DFT results

crystal  symmetry  method  result
Ag2HgGeS3Se  Cm  PBEsol  Hill shear modulus 16.46 GPa; VRH Young's modulus 45.11 GPa; Voigt-Reuss-Hill Poisson ratio ν_VRH 0.370; longitudinal sound velocity v_l (polycrystalline) 3.667 km/s; transverse wave speed c_T in a polycrystalline solid 1.663 km/s; elastic-constant Debye temperature T_D 195.8 K
CdZn₃TeSSe₂  Amm2  Stillinger-Weber (force field)  Hill shear modulus 31.47 GPa; VRH Young's modulus 82.55 GPa; highest Gamma-point phonon wavenumber of the calculated cell 403.8 1/cm; ΔE_mix vs. Amm2 CdZn₃S₂Se₂ and Amm2 CdZn₃Te₂Se₂ 48.61 meV atom⁻¹; Voigt-Reuss-Hill Poisson ratio ν_VRH 0.311; longitudinal sound velocity v_l (polycrystalline) 4.657 km/s
ScInS₂  P6₃/mmc  PBEsol  Hill shear modulus 33.39 GPa; VRH Young's modulus 83.14 GPa; single-crystal elastic constant C11 96.17 GPa; single-crystal elastic constant C12 29.16 GPa; single-crystal elastic constant C13 30.59 GPa
MgZnAl  Cmcm  PET-OMAD-S (machine-learned potential)  Hill shear modulus 23.86 GPa; VRH Young's modulus 62.97 GPa; Voigt-Reuss-Hill Poisson ratio ν_VRH 0.320; longitudinal sound velocity v_l (polycrystalline) 4.966 km/s; transverse wave speed c_T in a polycrystalline solid 2.556 km/s; elastic-constant Debye temperature T_D 327.1 K
CaCuRuSi₂  I4̄m2  MACE-MPA-0 (machine-learned potential)  Hill shear modulus 50.27 GPa; VRH Young's modulus 130.4 GPa; single-crystal elastic constant C11 157.4 GPa; single-crystal elastic constant C12 61.57 GPa; single-crystal elastic constant C13 90.29 GPa; single-crystal elastic constant C33 177.1 GPa
MgRuNi₂C  P4/mmm  PET-OMat-S (machine-learned potential)  Hill shear modulus 97.12 GPa; VRH Young's modulus 248.0 GPa; single-crystal elastic constant C11 312.7 GPa; single-crystal elastic constant C12 108.8 GPa; single-crystal elastic constant C13 91.02 GPa; single-crystal elastic constant C33 479.6 GPa
SnSi₃  Fmm2  PET-OMAD-S (machine-learned potential)  Hill shear modulus 29.66 GPa; VRH Young's modulus 77.40 GPa; Voigt-Reuss-Hill Poisson ratio ν_VRH 0.305; Vickers hardness (empirical model) 4.478 GPa; longitudinal sound velocity v_l (polycrystalline) 5.542 km/s; transverse wave speed c_T in a polycrystalline solid 2.936 km/s
Sc₂Ni₈AlIn  Immm  MACE-MPA-0 (machine-learned potential)  Hill shear modulus 58.55 GPa; VRH Young's modulus 152.8 GPa; highest Gamma-point phonon wavenumber of the calculated cell 417.9 1/cm; ΔE_mix vs. Cmmm ScNi₄Al and Cmmm ScNi₄In -2.141 meV atom⁻¹; Voigt-Reuss-Hill Poisson ratio ν_VRH 0.305; longitudinal sound velocity v_l (polycrystalline) 5.488 km/s
LaCu₂BiO₂S₂  P4mm  PBEsol  Hill shear modulus 40.25 GPa; VRH Young's modulus 105.6 GPa; single-crystal elastic constant C11 177.8 GPa; single-crystal elastic constant C12 61.66 GPa; single-crystal elastic constant C13 66.57 GPa
LaYTa2O8  C2  MACE-MPA-0 (machine-learned potential)  Hill shear modulus 61.20 GPa; VRH Young's modulus 160.0 GPa; Voigt-Reuss-Hill Poisson ratio ν_VRH 0.307; longitudinal sound velocity v_l (polycrystalline) 5.433 km/s; transverse wave speed c_T in a polycrystalline solid 2.868 km/s; elastic-constant Debye temperature T_D 402.4 K
IrCuGa₄  P4/mmm  PET-OMAD-S (machine-learned potential)  Hill shear modulus 26.52 GPa; VRH Young's modulus 73.55 GPa; single-crystal elastic constant C11 150.2 GPa; single-crystal elastic constant C12 75.50 GPa; single-crystal elastic constant C13 94.98 GPa; single-crystal elastic constant C33 145.2 GPa
Ti₆PtAg  Pm3̄  PBEsol  Hill shear modulus 58.86 GPa; VRH Young's modulus 156.3 GPa; single-crystal elastic constant C11 259.1 GPa; single-crystal elastic constant C12 97.77 GPa; single-crystal elastic constant C44 47.58 GPa; Voigt-Reuss-Hill Poisson ratio ν_VRH 0.328
CsRbBr4  C2/m  PET-OMat-S+D3(BJ) (machine-learned potential)  Hill shear modulus 2.79 GPa; VRH Young's modulus 7.71 GPa; highest Gamma-point phonon wavenumber of the calculated cell 213.0 1/cm; ΔE_mix vs. C2/m CsBr₂ and C2/m RbBr₂ 2.855 meV atom⁻¹; Voigt-Reuss-Hill Poisson ratio ν_VRH 0.380; longitudinal sound velocity v_l (polycrystalline) 2.060 km/s
FeIn₃  P4₂/mnm  PET-OMat-S (machine-learned potential)  Hill shear modulus 39.82 GPa; VRH Young's modulus 101.8 GPa; single-crystal elastic constant C11 122.9 GPa; single-crystal elastic constant C12 51.43 GPa; single-crystal elastic constant C13 60.04 GPa; single-crystal elastic constant C33 99.52 GPa
MgZrCu₄  F4̄3m  SevenNet-l3i5 (machine-learned potential)  Hill shear modulus 45.05 GPa; VRH Young's modulus 120.2 GPa; single-crystal elastic constant C11 168.4 GPa; single-crystal elastic constant C12 97.28 GPa; single-crystal elastic constant C44 52.77 GPa; Voigt-Reuss-Hill Poisson ratio ν_VRH 0.334
RbLiPdF6  P312  PBEsol  Hill shear modulus 11.98 GPa; VRH Young's modulus 31.27 GPa; single-crystal elastic constant C11 42.82 GPa; single-crystal elastic constant C12 18.27 GPa; single-crystal elastic constant C13 18.43 GPa